DFT results

amorphous Ga-Zn oxide (Ga:Zn = 1:5), Zn atom (bonded to 5 O; 2.63 Å from the defect) at interstitial H (charge -1; as a hydroxyl; nearest metals Zn at 2.4 Å, Zn at 2.5 Å, Zn at 2.6 Å, Zn at 2.6 Å and Zn at 2.8 Å) | r2SCAN (remark: such values missed their lab check; a learned potential made the glass; it may ionize in a larger cell; metals trap two of the electrons, and in HSE06 such forms are almost never as stable as charge +1; includes a lasting rearrangement of the glass) | ⁶⁷Zn NMR quadrupolar coupling parameter C_Q 13.7 MHz | asymmetry parameter η of the electric field gradient tensor 0.49
amorphous 2:1:3 indium-gallium-zinc oxide, Zn atom (bonded to 4 O; 3.98 Å from the defect) at an O vacancy holding two H (charge +2; as one H on metal and a hydroxyl; the missing O was bonded to 3 In and 1 Zn; nearest metals In at 2.1 Å, In at 2.1 Å, Zn at 2.5 Å, In at 2.6 Å and Zn at 3.2 Å) | HSE06 on r²SCAN geometries (remark: such values missed their lab check; a learned potential made the glass; the sign means little, as η is near 1) | ⁶⁷Zn NMR quadrupolar coupling parameter C_Q 12.7 MHz
amorphous 5:1:3 indium-gallium-zinc oxide, Zn atom (bonded to 4 O at 1.91 to 2.02 Å), pristine, quenched model 5 | HSE06 on r²SCAN geometries (remark: such values missed their lab check; a learned potential made the glass) | ⁶⁷Zn NMR quadrupolar coupling parameter C_Q 10.4 MHz
amorphous 10:1:1 indium-gallium-zinc oxide, Zn atom (bonded to 5 O; 3.36 Å from the defect) at interstitial H (charge +1; as a hydroxyl; nearest metals In at 2.5 Å, In at 2.6 Å, In at 2.6 Å, In at 2.7 Å and In at 3.2 Å) | LAK on r²SCAN geometries (remark: such values missed their lab check; a learned potential made the glass) | ⁶⁷Zn NMR quadrupolar coupling parameter C_Q -16.6 MHz
amorphous Ga-Zn oxide (Ga:Zn = 1:2), Zn atom (with a share of the trapped electrons; neighbours O at 1.93, 1.98 and 2.08 Å; nearest metal Zn at 2.43 Å; 1.8 Å from the defect) at an O vacancy (charge 0; the missing O was bonded to 1 Ga and 3 Zn; nearest metals Zn at 1.4 Å, Zn at 1.8 Å, Zn at 1.8 Å, Ga at 3.2 Å and Zn at 3.2 Å) | LAK on r²SCAN geometries (remark: such values missed their lab check; a learned potential made the glass; includes a lasting rearrangement of the glass) | ⁶⁷Zn NMR quadrupolar coupling parameter C_Q 22.6 MHz | asymmetry parameter η of the electric field gradient tensor 0.72
amorphous 1:3:6 indium-gallium-zinc oxide, Zn atom (bonded to 4 O at 1.89 to 2.05 Å), pristine, quenched model 8 | HSE06 on r²SCAN geometries (remark: such values missed their lab check; a learned potential made the glass; the sign means little, as η is near 1) | ⁶⁷Zn NMR quadrupolar coupling parameter C_Q -19.1 MHz
amorphous Ga-Zn oxide (Ga:Zn = 2:1), Zn atom (neighbours O at 1.87, 1.92 and 1.93 Å; nearest metal Ga at 3.01 Å; 2.61 Å from the defect) at an O vacancy (charge +2; the missing O was bonded to 2 Ga and 1 Zn; nearest metals Zn at 2.6 Å, Zn at 3.0 Å, Ga at 3.1 Å, Ga at 3.2 Å and Ga at 3.6 Å) | LAK on r²SCAN geometries (remark: such values missed their lab check; a learned potential made the glass) | ⁶⁷Zn NMR quadrupolar coupling parameter C_Q 54.1 MHz | asymmetry parameter η of the electric field gradient tensor 0.15
amorphous In-Ga-Zn oxide (In:Ga:Zn = 1:1:4), Zn atom (bonded to 5 O; to 4 O without the defect; 3.98 Å from the defect) at an O vacancy (charge +2; the missing O was bonded to 4 Zn; nearest metals Zn at 1.9 Å, Zn at 2.0 Å, Zn at 2.2 Å, Zn at 2.5 Å and Zn at 3.4 Å) | LAK on r²SCAN geometries (remark: such values missed their lab check; a learned potential made the glass; includes a lasting rearrangement of the glass) | ⁶⁷Zn NMR quadrupolar coupling parameter C_Q 14.4 MHz
InGaZnO₄ in the amorphous phase, Zn atom (bonded to 4 O; 3.06 Å from the defect) at an O vacancy holding one H (charge -1; as H on metal; the missing O was bonded to 3 In; nearest metals In at 1.7 Å, In at 1.8 Å, In at 2.2 Å, Zn at 3.1 Å and In at 3.2 Å) | r2SCAN (remark: such values missed their lab check; a learned potential made the glass; it may ionize in a larger cell; metals trap two of the electrons, and in HSE06 such forms are almost never as stable as charge +1) | ⁶⁷Zn NMR quadrupolar coupling parameter C_Q 27.7 MHz | asymmetry parameter η of the electric field gradient tensor 0.55
In-Zn-O in the amorphous phase (In:Zn at. ratio 1:5), Zn atom (bonded to 4 O; 3.50 Å from the defect) at interstitial H (charge +1; as a hydroxyl; nearest metals Zn at 2.4 Å, Zn at 2.4 Å, Zn at 2.5 Å, Zn at 2.6 Å and Zn at 2.7 Å) | r2SCAN (remark: such values missed their lab check; a learned potential made the glass; includes a lasting rearrangement of the glass) | ⁶⁷Zn NMR quadrupolar coupling parameter C_Q -7.1 MHz | asymmetry parameter η of the electric field gradient tensor 0.71
amorphous Ga-Zn oxide (Ga:Zn = 1:1), Zn atom (bonded to 4 O at 1.87 to 2.08 Å), defect-free, quenched sample 3 | r2SCAN (remark: such values missed their lab check; a learned potential made the glass) | ⁶⁷Zn NMR quadrupolar coupling parameter C_Q -22.5 MHz | asymmetry parameter η of the electric field gradient tensor 0.50
amorphous 1:3:2 indium-gallium-zinc oxide, Zn atom (bonded to 5 O; 3.90 Å from the defect) at an O vacancy (charge 0; the missing O was bonded to 1 In and 2 Ga; nearest metals Ga at 1.8 Å, In at 1.8 Å, Ga at 2.8 Å, Ga at 3.3 Å and Zn at 3.3 Å) | LAK on r²SCAN geometries (remark: such values missed their lab check; a learned potential made the glass) | ⁶⁷Zn NMR quadrupolar coupling parameter C_Q 8.3 MHz
amorphous In-Zn oxide (In:Zn = 5:1), Zn atom (bonded to 4 O; 3.32 Å from the defect) at an O vacancy holding one H (charge +1; as H on metal; the missing O was bonded to 3 In and 1 Zn; nearest metals In at 2.1 Å, In at 2.2 Å, In at 2.6 Å, Zn at 3.3 Å and In at 3.4 Å) | r2SCAN (remark: such values missed their lab check; a learned potential made the glass) | ⁶⁷Zn NMR quadrupolar coupling parameter C_Q 36.2 MHz | asymmetry parameter η of the electric field gradient tensor 0.46
amorphous In-Zn oxide (In:Zn = 1:3), Zn atom (bonded to 4 O; 3.81 Å from the defect) at an O vacancy (charge 0; the missing O was bonded to 1 In and 3 Zn; nearest metals Zn at 1.5 Å, Zn at 1.5 Å, In at 2.1 Å, Zn at 2.5 Å and Zn at 3.0 Å) | HSE06 on r²SCAN geometries (remark: such values missed their lab check; a learned potential made the glass; it may ionize in a larger cell) | ⁶⁷Zn NMR quadrupolar coupling parameter C_Q -23.4 MHz
In-Zn-O in the amorphous phase (In:Zn at. ratio 1:2), Zn atom (bonded to 4 O at 1.90 to 2.06 Å) (the higher in coupling of 2 such), pristine, quenched model 5 | HSE06 on r²SCAN geometries (remark: such values missed their lab check; a learned potential made the glass) | ⁶⁷Zn NMR quadrupolar coupling parameter C_Q 23.6 MHz
amorphous In-Ga-Zn oxide (In:Ga:Zn = 1:1:2), Zn atom (bonded to 3 O; to 4 O without the defect; 2.26 Å from the defect) at an O vacancy (charge 0; the missing O was bonded to 1 Ga and 3 Zn; nearest metals Ga at 1.4 Å, Zn at 1.7 Å, Zn at 1.7 Å, Zn at 2.3 Å and Zn at 3.3 Å) | r2SCAN (remark: such values missed their lab check; a learned potential made the glass) | ⁶⁷Zn NMR quadrupolar coupling parameter C_Q 44.1 MHz | asymmetry parameter η of the electric field gradient tensor 0.56
Ga-Zn-O in the amorphous phase (Ga:Zn at. ratio 5:1), Zn atom (bonded to 4 O; 3.07 Å from the defect) at interstitial H (charge +1; as a hydroxyl; nearest metals Ga at 2.3 Å, Ga at 2.5 Å, Zn at 2.6 Å, Ga at 2.6 Å and Zn at 3.1 Å) | LAK on r²SCAN geometries (remark: such values missed their lab check; a learned potential made the glass) | ⁶⁷Zn NMR quadrupolar coupling parameter C_Q -11.8 MHz
In-Zn-O in the amorphous phase (In:Zn at. ratio 2:1), Zn atom (bonded to 4 O at 1.92 to 1.99 Å), pristine, quenched model 3 | HSE06 on r²SCAN geometries (remark: such values missed their lab check; a learned potential made the glass) | ⁶⁷Zn NMR quadrupolar coupling parameter C_Q -14.8 MHz
amorphous 2:3:1 indium-gallium-zinc oxide, Zn atom (bonded to 5 O; 3.81 Å from the defect) at interstitial H (charge -1; as H on metal; nearest metals Zn at 1.6 Å, Zn at 1.8 Å, In at 2.6 Å, Ga at 3.1 Å and Ga at 3.4 Å) | LAK on r²SCAN geometries (remark: such values missed their lab check; a learned potential made the glass; usually not the lowest form at this charge; includes a lasting rearrangement of the glass) | ⁶⁷Zn NMR quadrupolar coupling parameter C_Q -16.1 MHz
amorphous 5:1:6 indium-gallium-zinc oxide, Zn atom (bonded to 4 O; 3.38 Å from the defect) at an O vacancy holding one H (charge -1; as H on metal; the missing O was bonded to 3 In and 1 Ga; nearest metals In at 2.2 Å, In at 2.6 Å, Ga at 2.7 Å, In at 2.8 Å and In at 3.3 Å) | LAK on r²SCAN geometries (remark: such values missed their lab check; a learned potential made the glass; it may ionize in a larger cell; metals trap two of the electrons, and in HSE06 such forms are almost never as stable as charge +1) | ⁶⁷Zn NMR quadrupolar coupling parameter C_Q 18.8 MHz
amorphous 2:1:2 indium-gallium-zinc oxide, Zn atom (bonded to 4 O; 2.61 Å from the defect) at an O vacancy (charge 0; the missing O was bonded to 1 In, 1 Ga and 1 Zn; nearest metals Ga at 1.7 Å, Zn at 1.8 Å, Zn at 2.6 Å, In at 2.9 Å and Ga at 3.7 Å) | HSE06 on r²SCAN geometries (remark: such values missed their lab check; a learned potential made the glass) | ⁶⁷Zn NMR quadrupolar coupling parameter C_Q 21.4 MHz
amorphous In-Ga-Zn oxide (In:Ga:Zn = 1:2:1), Zn atom (bonded to 4 O; 2.09 Å from the defect) at an O vacancy (charge +2; the missing O was bonded to 1 In, 1 Ga and 1 Zn; nearest metals Ga at 1.9 Å, Zn at 2.1 Å, In at 3.0 Å, In at 3.1 Å and In at 3.4 Å) | LAK on r²SCAN geometries (remark: such values missed their lab check; a learned potential made the glass; the structure isn't a minimum in HSE06; includes a lasting rearrangement of the glass) | ⁶⁷Zn NMR quadrupolar coupling parameter C_Q 34.5 MHz